amorphous Ga-Zn oxide (Ga:Zn = 1:5), Zn atom (with a share of the trapped electrons; neighbours O at 1.92, 1.99 and 2.26 Å; nearest metal Zn at 2.49 Å; 3.47 Å from the defect) at interstitial H (charge -1; as a hydroxyl; nearest metals Zn at 2.4 Å, Zn at 2.4 Å, Zn at 2.5 Å, Ga at 2.6 Å and Zn at 2.8 Å)
functional: r2SCAN ΔSCF
remark: not checked against measurements; a learned potential made the glass; metals trap two of the electrons, and in HSE06 such forms are almost never as stable as charge +1; without the cell's charged background, about 0.2 eV higher per unit of positive charge
core-level Zn 2p binding-energy shift (relative to its element's mean in the defect-free film): 0.01 eV